An N atom (in C4H12NSi; bonded to 2 C and Si, and to Ti of the surface) of the adsorbed product of the step SiH2(NEt2)2 → SiH2(NEt2)* + NEt2* on clean (100) surface of TiN (coverage 0.86 per nm²) was studied in r2SCAN ΔSCF on r2SCAN+rVV10 geometries (remark: not checked against measurements; the program warned about the relaxation's electronic state; the product may have lower forms), where its initial-state part of the N 1s shift (relative to N bonded to 2 C and Si in gaseous SiH2(NEt2)2, after adding the adsorbate-free surface's work function) equals 1.16 eV.